When Li2CoN (space group P21/c) is calculated with HSE06, the calculated minimum direct band gap is 0.29 eV.

We ran r²SCAN on IrRhBi2SrBa3O10 (space group C2) and found that its rigidity modulus is 40 GPa and its Young's modulus E is 104 GPa.